First-principles data

formula & system & method & remark & Bader partial charge on the reacting N atom in the transition-state structure [e] & Bader partial charge on the reacting B atom in the transition-state structure [e] & Bader partial charge on the reacting H atom in the transition-state structure [e] \\
\hline
amorphous Si$_{3}$N$_{4}$ film surface with NH$_{2}$ and NH site densities of 4.3 and 4.3 nm⁻², respectively & reaction B2H6 → B2H6* (in which its B-H bond parts), slab cell with a surface area of 1.16 nm² & r2SCAN+rVV10 & one patch of a glass that a learned potential made; the slab has a lower form & -1.48 & 1.90 & -0.61 \\